With rVV10, we obtain for Ta2W2S7Te [P1] (remark: doubtful: it relaxed to a cell whose proportions differ from the given one's by over 8%) a density of states within about 0.4 eV of the Fermi level of 0.483 states/eV per atom.

With HSE06, we obtain for lanthanum rhodium gallium germanide (LaRhGa4Ge2) [P4/mmm] (remark: doubtful) a Poisson's ratio (Hill average) of 0.359, a transverse speed of sound in a polycrystal of 1.994 km/s and an elastic Debye temperature of 250.5 K.

With WC, we obtain for the (010) surface plane of lanthanum rhodium germanide (LaRhGe) [C2/m] (8.8 Å film) a density of states within about 0.2 eV of the Fermi level of 0.782 states/eV per atom.

Calculations on the (010) surface plane of titanium tungsten cobalt germanide (Ti2WCo3Ge3) [Amm2] (10.5 Å film) with PBEsol yield a surface energy of 2.52 J/m².

With PBEsol, we obtain for In substituting for Nb in NbO [Pm-3m] (1 in 12) a density of states within about 0.4 eV of the Fermi level of 0.367 states/eV per atom.

Calculations on a v_O^{0} center (next to 3 La and 1 Zr) in lanthanum zirconium oxide (La2ZrO5) [Cmcm] (32-atom cell, from the pure elements) with SevenNet-0+D3(BJ) (machine-learned potential) yield a defect formation energy of 6.53 eV.

Calculations on an Al_Zn center in ordered Cd0.5Zn0.5Te [R3m] (1 in 7) with OFR2 (remark: doubtful: it includes the strain energy of another functional's geometry) yield a substitution energy of 0.91 eV.

With r²SCAN+rVV10, we obtain for a Be_Fe center in L12 Fe3Ge (1 in 24) (remark: doubtful) a net spin moment of the cell of 61.15 μB.